Calculated properties

[PET-OMat-S (machine-learned potential)] Ag2AsS3 in Imm2, #44: K_0 = 47 GPa
[PET-MAD-S 1.6 (machine-learned potential)] CsLuTeSe in R3m, #160: K_0 = 34 GPa
[SevenNet-0 (machine-learned potential)] Rb2YScSeS3 in Pm, #6: K_0 = 42 GPa
[DFT-PBEsol] CsLiTe in P4/nmm, #129: K_0 = 17 GPa